Relaxed structures from a DFT study of C on N's site next to O on N's site in BN (F-43m)

They can include metastable forms, forms that only their symmetry keeps from distorting, and reference structures, such as a clean host or a free molecule. Many lattices were held, and may come from another functional. Learned potentials proposed many of the starting structures, and made any amorphous part.

A supercell with the defect (108 B, 1 C, 106 N and 1 O atoms, charge +1, net moment 1 μB), relaxed in HSE06:
216
Lattice="0 10.8294 0 -10.8294 0 0 0 0 10.8294" pbc="T T T"
B -7.228 0.006 0.008
B -3.612 -0.001 0.006
B -9.028 1.807 0.001
B -5.422 1.812 0.007
B -1.805 1.806 -0.001
B -7.223 3.612 0.002
B -3.611 3.612 0.002
B 0 3.609 0
B -9.025 5.414 0
B -5.416 5.414 0
B -1.803 5.41 0.004
B -10.826 7.216 0.002
B -7.22 7.219 -0.001
B -3.604 7.211 0.008
B -9.025 9.023 0
B -5.414 9.026 0.008
B -1.798 9.019 0.005
N -9.927 0.902 0.9
N -6.319 0.903 0.904
N -2.71 0.901 0.898
N -8.123 2.708 0.903
N -4.514 2.707 0.901
N -0.903 2.707 0.9
N -9.926 4.512 0.902
N -6.318 4.513 0.902
N -2.708 4.512 0.902
N -8.121 6.318 0.901
N -4.512 6.318 0.902
N -0.901 6.316 0.903
N -9.925 8.122 0.901
N -6.315 8.124 0.901
N -2.707 8.121 0.903
N -8.12 9.927 0.901
N -4.512 9.927 0.903
N -0.903 9.926 0.899
B -9.024 0.001 1.804
B -5.415 0.002 1.807
B -1.802 0.002 1.803
B -7.222 1.807 1.807
B -3.61 1.807 1.803
B 0.001 1.806 1.803
B -9.025 3.61 1.804
B -5.417 3.61 1.805
B -1.804 3.611 1.802
B -10.828 5.414 1.805
B -7.221 5.413 1.803
B -3.61 5.412 1.804
B -9.024 7.218 1.804
B -5.416 7.217 1.803
B -1.801 7.218 1.806
B -10.827 9.024 1.804
B -7.221 9.023 1.804
B -3.606 9.025 1.806
N -8.12 0.902 2.707
N -4.513 0.902 2.706
N -0.901 0.904 2.702
N -9.926 2.707 2.706
N -6.317 2.707 2.708
N -2.708 2.712 2.7
N -8.121 4.512 2.706
N -4.513 4.513 2.706
N -0.902 4.513 2.705
N -9.926 6.317 2.706
N -6.317 6.318 2.706
N -2.707 6.316 2.706
N -8.12 8.122 2.706
N -4.511 8.122 2.709
N -0.902 8.121 2.706
N -9.922 9.927 2.702
N -6.315 9.927 2.709
N -2.706 9.928 2.706
B -10.824 0 3.602
B -7.22 0.001 3.611
B -3.601 0.008 3.604
B -9.024 1.806 3.609
B -5.414 1.806 3.609
B -1.803 1.814 3.6
B -10.828 3.611 3.607
B -7.221 3.609 3.609
B -3.609 3.612 3.607
B -9.025 5.413 3.607
B -5.418 5.41 3.606
B -1.802 5.412 3.609
B -10.828 7.219 3.609
B -7.224 7.215 3.605
B -3.614 7.208 3.599
B -9.025 9.023 3.608
B -5.421 9.017 3.601
B -1.797 9.03 3.605
N -9.924 0.904 4.51
N -6.315 0.9 4.515
N -2.704 0.921 4.494
N -8.12 2.707 4.512
N -4.513 2.71 4.511
N -0.9 2.711 4.508
N -9.925 4.512 4.511
N -6.318 4.512 4.511
N -2.708 4.513 4.511
N -8.121 6.317 4.511
N -4.513 6.318 4.513
N -0.902 6.315 4.511
N -9.926 8.121 4.511
N -6.316 8.122 4.513
N -2.705 8.12 4.513
N -8.12 9.926 4.513
N -4.503 9.932 4.52
N -0.89 9.93 4.497
B -9.027 0 5.414
B -5.413 0.005 5.416
B -1.798 0.012 5.381
B -10.824 1.811 5.409
B -7.221 1.806 5.415
B -3.604 1.815 5.405
B -9.023 3.611 5.412
B -5.416 3.611 5.413
B -1.801 3.612 5.411
B -10.827 5.412 5.413
B -7.224 5.411 5.41
B -3.609 5.411 5.415
B -9.027 7.217 5.411
B -5.429 7.202 5.403
B -1.798 7.211 5.418
B -7.228 9.02 5.41
B -3.647 8.967 5.363
B -0.002 9.025 5.412
N -8.12 0.901 6.319
N -4.528 0.918 6.326
N -0.892 0.917 6.318
N -9.923 2.71 6.317
N -6.321 2.71 6.319
N -2.707 2.71 6.315
N -8.121 4.512 6.317
N -4.513 4.512 6.317
N -0.901 4.512 6.317
N -9.923 6.313 6.317
N -6.318 6.316 6.317
N -2.709 6.316 6.32
N -8.122 8.122 6.316
N -4.511 8.127 6.328
N -0.894 8.105 6.319
N -9.929 9.927 6.316
N -6.311 9.926 6.325
C -2.673 9.977 6.36
B -7.229 0.001 7.223
B -0.002 0.002 7.214
B -3.583 0.072 7.18
B -9.026 1.806 7.219
B -5.421 1.821 7.221
B -1.797 1.815 7.213
B -10.827 3.611 7.218
B -7.223 3.612 7.219
B -3.609 3.613 7.219
B -9.024 5.412 7.218
B -5.417 5.409 7.219
B -1.802 5.411 7.221
B -10.824 7.21 7.218
B -7.228 7.214 7.214
B -3.608 7.204 7.227
B -9.03 9.024 7.217
B -5.458 8.989 7.184
B -1.802 8.982 7.22
N -9.927 0.903 8.122
N -6.315 0.899 8.126
N -2.715 0.917 8.133
N -8.122 2.707 8.123
N -4.516 2.713 8.124
N -0.902 2.709 8.122
N -9.925 4.512 8.122
N -6.319 4.513 8.122
N -2.708 4.512 8.123
N -8.121 6.318 8.121
N -4.514 6.313 8.123
N -0.902 6.314 8.124
N -9.927 8.121 8.121
N -6.312 8.127 8.12
N -2.713 8.107 8.138
N -8.124 9.927 8.122
O -4.539 9.928 8.144
N -0.901 9.93 8.124
B -9.029 0.001 9.025
B -1.802 0 9.018
B -7.228 1.812 9.031
B -3.614 1.82 9.028
B 0 1.805 9.023
B -9.026 3.61 9.025
B -5.418 3.614 9.027
B -1.804 3.611 9.025
B -10.827 5.412 9.026
B -7.221 5.414 9.024
B -3.609 5.409 9.028
B -9.025 7.218 9.024
B -5.414 7.211 9.023
B -1.799 7.203 9.036
B -10.827 9.018 9.025
B -7.229 9.027 9.024
B -5.462 0.04 9.07
B -3.567 8.977 9.069
N -8.124 0.903 9.928
N -4.517 0.898 9.923
N -0.906 0.901 9.924
N -9.928 2.707 9.927
N -6.319 2.709 9.928
N -2.71 2.709 9.929
N -8.122 4.513 9.927
N -4.514 4.513 9.928
N -0.902 4.511 9.928
N -9.925 6.317 9.927
N -6.316 6.32 9.925
N -2.707 6.311 9.933
N -8.12 8.124 9.925
N -4.511 8.126 9.924
N -0.902 8.119 9.928
N -9.927 9.927 9.926
N -6.316 9.929 9.925
N -2.715 9.924 9.919
B 0 0 10.828
